DFT results

## Cd4SnTe5 (I4/mmm), on the lattice of Ca4SnTe5
PBEsol results
remark: without LO-TO splitting
highest optical phonon frequency at Γ: 94 1/cm

## LaTi2Si2N (I4/mmm)
HSE06 results
remark: without LO-TO splitting
highest optical phonon frequency at Γ: 993 1/cm

## HfRe (Pm-3m)
AM05 results
remark: without LO-TO splitting
highest optical phonon frequency at Γ: 176 1/cm

## quaternary Heusler MnCoNiSn (F-43m)
HSE06 results
remark: without LO-TO splitting
highest optical phonon frequency at Γ: 231 1/cm

## Ga3AlP2Sb2 (Cmm2), ε_[001] = +4.5%, uniaxial
B3LYP results
remark: without LO-TO splitting
highest optical phonon frequency at Γ: 360 1/cm

## ordered Ba2As0.5P0.5 (P4/mmm)
HSE06 results
remark: without LO-TO splitting
highest optical phonon frequency at Γ: 195 1/cm

## L10 MnRh (P4/mmm)
HSE06 results
remark: without LO-TO splitting
highest optical phonon frequency at Γ: 219 1/cm

## Li3Tl (Fm-3m), (111) in-plane biaxial strain of -0.5%
PBEsol results
remark: without LO-TO splitting
highest optical phonon frequency at Γ: 354 1/cm

## CsK2I3 (P-3m1)
PBEsol results
remark: without LO-TO splitting
highest optical phonon frequency at Γ: 123 1/cm

## RuGa2Al6 (P-62m)
PBEsol results
remark: without LO-TO splitting
highest optical phonon frequency at Γ: 331 1/cm

## ordered PbS0.5Se0.5 (I41/amd), pressure: 3 GPa
r2SCAN results
remark: without LO-TO splitting
highest optical phonon frequency at Γ: 190 1/cm

## K3AuC4N4 (R3c)
r2SCAN results
remark: without LO-TO splitting
highest optical phonon frequency at Γ: 2145 1/cm

## Rb3K3TeS2Se3 (R3), ε_[1-100] = +1.5%, uniaxial
PET-OMat-S (machine-learned potential) results
remark: without LO-TO splitting
highest optical phonon frequency at Γ: 347 1/cm

## MnRuNiAl (F-43m), +2.25% uniaxial strain along [001]
SevenNet-0 (machine-learned potential) results
remark: without LO-TO splitting
highest optical phonon frequency at Γ: 286 1/cm

## SnSe2O6 (P21/c), (100) in-plane biaxial strain of +2.4%
r2SCAN results
remark: without LO-TO splitting
highest optical phonon frequency at Γ: 880 1/cm

## Al2Te3 (aluminium telluride) (Cc)
PBEsol results
remark: without LO-TO splitting
highest optical phonon frequency at Γ: 353 1/cm

## Ti4PtAg (P4/mmm)
MACE-MPA-0 (machine-learned potential) results
remark: without LO-TO splitting
highest optical phonon frequency at Γ: 301 1/cm

## eta-AuSn4 (Ccce), ε_[001] = -1.6%, uniaxial
PBEsol results
remark: without LO-TO splitting
highest optical phonon frequency at Γ: 142 1/cm

## MgHfIrAl (F-43m)
r2SCAN results
remark: without LO-TO splitting
highest optical phonon frequency at Γ: 343 1/cm

## Ba2AgCu (R3m)
MACE-MPA-0 (machine-learned potential) results
remark: without LO-TO splitting
highest optical phonon frequency at Γ: 121 1/cm

## HfCrAg (P4/nmm)
PBEsol results
remark: without LO-TO splitting
highest optical phonon frequency at Γ: 341 1/cm

## BaAlSb2O8 (P-3m1)
HSE06 results
remark: without LO-TO splitting
highest optical phonon frequency at Γ: 886 1/cm

## NbTiFe (Imma)
MACE-MPA-0 (machine-learned potential) results
remark: doubtful: it relaxed to a cell whose proportions differ from the given one's by over 8%; without LO-TO splitting
highest optical phonon frequency at Γ: 310 1/cm

## CdMg2ZnSeTe3 (Amm2)
PET-MAD-S 1.6 (machine-learned potential) results
remark: without LO-TO splitting
highest optical phonon frequency at Γ: 278 1/cm